Hg$_2$ZnTe$_3$ in P3m1, Sb on the Hg site (site 1 of 2), 1 out of 8 | PET-OMat-S (machine-learned potential) | ΔE$_{sub}$: 0.98 eV
Pd$_5$AuIn$_2$ in I4/mmm | DFT-r2SCAN (remark: doubtful) | density of electronic states g(E) within roughly 0.4 eV on either side of the Fermi level: 0.446 states/eV per atom
Mn$_2$PdNi$_3$ in P2/m | DFT-PBEsol (remark: doubtful: it relaxed to a cell whose proportions differ from the given one's by over 8%) | mean atomic volume: 11.9 Å³/atom
Hf2Zr2NbS10 in P3m1, neutral S vacancy (site 1 of 10), 45-atom cell, from the pure elements | r2SCAN+D3(BJ) | energy of formation: 3.94 eV
Ti$_3$GeN$_2$ in P6$_3$/mmc, S on the N site, 1 out of 16 | DFT-PBEsol | ΔE$_{sub}$: 2.58 eV
MgPd$_2$Ag in P4/mmm, Au on the Pd site, 1 out of 16 | DFT-PBEsol | ΔE$_{sub}$: -0.16 eV
HfVZrCrN$_4$ in Pmm2 | PET-OMat-S (machine-learned potential) (remark: doubtful: the cell and its end members may not have kept one structure) | mixing enthalpy with respect to Pmmm Hf$_2$ZrCrN$_4$ and Pmmm V$_2$ZrCrN$_4$: -21.47 meV per atom
ordered Zr$_{0.5}$Ti$_{0.5}$SeTe in P2/m, nanosheet, 3L | r2SCAN+D3(BJ) | energy of cleavage: 0.40 J m⁻²